Simulation summary

r2SCAN+rVV10 run on Ta_1 on Cu(100) (remark: functionals disagree on its spin) finished: d(ad–Cu), shortest, most stable site = 2.45 Å, adatom z coordinate at its ground-state site, with the clean surface's topmost atom at z = 0 = 1.65 Å, Bader partial charge at the energetically preferred site = 0.67 e, absolute value of the Hirshfeld-projected spin moment on the adatom, most stable site = 1.28 Bohr magnetons